Simulation summary

According to ωB97M-V//ωB97X-D3(BJ), the reaction Fe(CO)₃(PH₃)(g) + e⁻ → Fe(CO)₃(g) + PH₃⁺(g) + 2e⁻ (remark: not checked against measurements; a ground state's spin is unsure) has a thermochemical threshold energy at 0 K of 11.00 eV. At the B2GP-PLYP-D3(BJ)//ωB97X-D3(BJ) level, the gas-phase dissociative electron attachment e⁻ + HfCp2H → HfCpH + Cp⁻ (remark: not checked against measurements; a ground state's spin is unsure; a structure keeps a stray imaginary mode) shows a thermochemical threshold energy at 0 K of 3.24 eV. According to r2SCAN-D4//ωB97X-D3(BJ), the gas-phase dissociative ionization e⁻ + RhCp(CO)(py) → Rh(CO)(py)⁺ + Cp + 2 e⁻ (py: pyridine) (remark: not checked against measurements; a ground state's spin is unsure) has a thermochemical threshold energy at 0 K of 9.70 eV. According to PBE0-D3(BJ)//ωB97X-D3(BJ), the gas-phase dissociative ionization e⁻ + AlCl2(StBu) → AlCl2⁺ + StBu + 2 e⁻ (remark: not checked against measurements) has a thermochemical threshold energy at 0 K of 11.67 eV.